- a-InGaZnO₄ obtained at a quenching rate of 3 K ps⁻¹, O atom (bonded to 3 In and 1 Zn at 2.02 to 2.35 Å), melt-quench model no. 1, without defects: LAK on r2SCAN geometries (remark: such values missed their lab check; a learned potential made the glass) quadrupole coupling C_Q of ¹⁷O -1.85 MHz